*CH3C(CH)CH3 → *CH3C(C)CH3 + *H on the Al/Ru-terminated RuAl(110) facet / r²SCAN+rVV10//rev-vdW-DF2 (remark: not checked against measurements; the slab's lower magnetic state isn't used) / reaction energy at infinite separation of the adsorbed species -0.63 eV
HfZrO4 (Pc), W_Hf-F_O associate, polar orthorhombic phase, Hf and Zr in alternate (001) planes, charge -1, spin 1, on the O site with 2 Hf and 1 Zr at a mean 2.11 Å, about C1 symmetry, nucleus: Zr with 7 O at 2.07 to 2.34 Å and 1 W at 2.81 Å, 2.81 Å from the atom with the most spin / r²SCAN on HSE06 geometries (remark: hardly checked against measurements for such a metal; the isotropic part lacks core polarization; in a test radical the isotropic part was over 25% off the all-electron value) / b(⁹¹Zr) (axial hf coupling, A∥ = a + 2b) 1.28 MHz
cubic NbC (Fm-3m), vacancy-assisted Sb migration, on the C sublattice, in a pair with one C vacancy / RPBE on r²SCAN geometries (remark: not checked against measurements; the ideal crystal is unstable in this method) / E_b(solute–vacancy), with E_b > 0 for attraction 0.00 eV
pristine Ru(10-10), ordered monolayer of the carboxylic acid C5H10O2 (R-COOH → RCOO* + ½ H2, R = butyl), Γ = 3.49 molecules nm⁻², 2/cell / optB88-vdW on rev-vdW-DF2 geometries (remark: not checked against measurements) / energy of reaction per attached molecule starting from the unfunctionalised substrate and the gas (negative if downhill) -2.25 eV